Computed values

Crystal, Space group, Method, Remark, Magnetic moment per atom [μB/atom]
SiOS3, I-4, r2SCAN+rVV10, -, 0.00
Hf2CuPb, P4/nmm, r2SCAN+rVV10, -, 0.00
LiMn2Pt5, Cmmm, r2SCAN, -, 0.00
La3V2O7, C2/m, r2SCAN, -, 0.00
Mn5Ge2Si, Cmcm, r2SCAN, -, 1.84
AcPdTl, P-62m, r2SCAN, -, 0.00
NiAs-type TiSb, P63/mmc, r2SCAN, the magnetic order is undecided, 0.00
Lu2Cr3O12, Fddd, r2SCAN, -, 0.00
YZr2TaSnC3, P63mc, r2SCAN, -, 0.00
La2Ni3CuSb4, P-4m2, r2SCAN, -, 0.00
Ni2TiGe, Fm-3m, r2SCAN, -, 0.00
Cd6Zn(SH)S6Cl, Pmn21, r2SCAN+rVV10, -, 0.00
Bi2CuSbO4(TeO3)2, P-1, r2SCAN, -, 0.00
Ti4TaN5, Immm, r2SCAN, -, 0.00
GaHfSe3, P63/mmc, r2SCAN+rVV10, -, 0.00
CsSc3Th2Se6, R-3m, r2SCAN, -, 0.00